When Y2RuNi [P4/mmm] is calculated with HSE06, the E_form is -0.46 eV/atom. When Na4InI5 [Immm, No. 71] is calculated with HSE06, the E_form is -1.28 eV/atom. When Ba3Mg2As4 [C2/m, No. 12] is calculated with LDA, the E_form is -1.12 eV/atom. We ran PBEsol+SOC on CsAlSe3 [Cc] (remark: doubtful: it includes the strain energy of another functional's geometry) and found that its E_form is -0.89 eV/atom. We ran HSE06 on SiGe2P4 [Fd-3m, No. 227] and found that its E_form is 0.25 eV/atom. We ran PBEsol on Cd4SSeTe2 [P3m1] and found that its E_form is -0.46 eV/atom. We ran PET-OMat-S (machine-learned potential) on TiVRu2Si4 [P4/mmm] and found that its E_form is -0.41 eV/atom. When IrPdCuAl [F-43m, No. 216] is calculated with r2SCAN, the E_form is -0.53 eV/atom. We ran PBEsol on Pt3Zn [P-6m2, No. 187] and found that its E_form is -0.24 eV/atom. We ran PBEsol on CdBe2S2Se [C222, No. 21] and found that its E_form is -0.62 eV/atom. When TaMo2S2Se4 [P3m1, No. 156] is calculated with vdW-DF3-opt1, the E_form is -0.69 eV/atom. When ScGaAu2O6 [P2/m, No. 10] is calculated with r2SCAN, the E_form is -1.52 eV/atom.